At the r2SCAN level, InCo2CuS4 (I-42m) shows a ρ of 4.52 g/cc, an energy relative to competing phases of -3 meV per atom and a cohesive energy of 4.02 eV atom⁻¹. At the r2SCAN level, AlNi8Zr7As8 (Pm) shows a ρ of 7.85 g/cc, an energy relative to competing phases of 109 meV per atom, a cohesive energy of 5.16 eV atom⁻¹ and a density of states at the Fermi level of 0.48 per eV per atom. According to r2SCAN, CaMg2Be2Mo2N6 (P-3m1) has a ρ of 5.24 g/cc, an energy relative to competing phases of 26 meV per atom and a cohesive energy of 5.20 eV atom⁻¹. At the r2SCAN level, Li2PdCu (Fm-3m) shows a ρ of 6.12 g/cc, an energy relative to competing phases of 73 meV per atom, a cohesive energy of 2.97 eV atom⁻¹ and a density of states at the Fermi level of 0.24 per eV per atom. At the r²SCAN+rVV10 level, Ag2Sr2SeSF2 (P4/nmm) shows a ρ of 5.86 g/cc, an energy relative to competing phases of 2 meV per atom and a cohesive energy of 4.51 eV atom⁻¹. According to r2SCAN, Ga4CuRh2 (R3m) (no spin) has a ρ of 8.85 g/cc, a cohesive energy of 4.20 eV atom⁻¹ and a density of states at the Fermi level of 0.31 per eV per atom. According to r2SCAN, In2Zr4N (I41/amd) has a ρ of 7.38 g/cc, an energy relative to competing phases of 52 meV per atom, a cohesive energy of 5.45 eV atom⁻¹ and a density of states at the Fermi level of 0.42 per eV per atom. At the r²SCAN+U level, Mn8Sb16O33 (Pm) shows a ρ of 5.25 g/cc and an energy relative to competing phases of 31 meV per atom.